Calculated properties

Task: estimate the PBEsol result for neutral antisite Ti on the Ni sublattice in NiTi₂ (Fm-3m) (24-atom host supercell, Ni-rich regime).
Answer: energy of formation 2.45 eV

Task: estimate the PET-OMat-S (machine-learned potential) result for a neutral Ge vacancy in GeSi5 (I-4m2) (30-atom cell, Si-rich).
Answer: energy of formation 3.44 eV

Q: What does PBEsol give for neutral antisite Cu on the Au sublattice in AuCuAl₄ (I422) (supercell size: 24 atoms, reference: pure elements)?
A: The energy of formation is 0.28 eV.

Task: estimate the LAK result for the neutral S vacancy in NiS (P4₂/mmc) (32-atom host supercell, S-rich regime) (remark: doubtful: it includes the strain energy of another functional's geometry).
Answer: energy of formation 2.46 eV